Calculated properties

| Crystal | Symmetry | Case | Functional | Remark | Result |
|---|---|---|---|---|---|
| Ga2NAs | P-4m2 | - | LDA | - | volume 16.3 Å³ per atom |
| TiSSe | - | sheet | HSEsol | doubtful | ionization energy 6.75 eV |